Simulation summary

a parallel bilayer of GaSe in AbbA BccB stacking, under a vertical pressure of 4 GPa, sites lettered from the bottom, anions in capitals by DFT (LDA) (remark: not checked against measurements) -> VBM energy with the top-side vacuum level set to zero -5.378 eV, vacuum-aligned CBM (top-side vacuum reference) -4.051 eV
bilayer of α-In2Se3-type In2Te3 (fourfold side up) on α-In2Se3-type In2Te3 (fourfold side down) in AbBcA BcAaB stacking, stacking listed bottom to top, anions in uppercase by DFT (LDA) (remark: not checked against measurements; a layer's own planes slip at some shifts, so it may keep its form only by symmetry) -> VBM energy with the top-side vacuum level set to zero -4.541 eV, vacuum-aligned CBM (top-side vacuum reference) -4.222 eV
α-In2Se3-type monolayer GaInTe3 (Te-Ga-Te-In-Te, bottom to top), polar start, lower cation fourfold and upper cation sixfold coordinated, relaxed by HSE06 on r2SCAN+rVV10 geometries (remark: not checked against measurements) -> vacuum-aligned VBM (top-side vacuum, at fractional distance 0.27 from Γ to M) -5.786 eV, vacuum-aligned CBM at the Gamma point (top-side vacuum reference) -4.997 eV